crystal  case  functional  remark  O K-edge XANES peak height (absolute cross section, peak 1 of 3) [Mb]  absolute height of the 2nd of 3 peaks in the oxygen K-edge absorption spectrum [Mb]  O K-edge NEXAFS cross section at the 3rd of 3 maxima [Mb]
a-InGaZnO4 (cooling rate 270 K/ps)  O atom (neighbours Zn at 1.87 Å (which has 4 O), Zn at 1.94 Å (4 O), In at 2.03 Å (5 O)), non-defective cell, melt-quench realization 3, spectrum broadened by 1 eV, photon energies calibrated using the experimental ZnO peak  LAK with a full core hole on r2SCAN geometries  not checked against measurements; a learned potential made the glass  0.78  0.73  0.70